Computed values

r2SCAN meta-GGA run on Cd3Be3S5Se (P3m1), -1% uniaxial strain along [0001] finished: lattice constant a = 3.817 Å, lattice constant c = 19.07 Å, density = 4.163 g/cm³, mean distance to the nearest neighbour = 2.236 Å, shortest distance from Be to its first shell of neighbours = 2.046 Å, longest distance from Be to its first shell of neighbours = 2.312 Å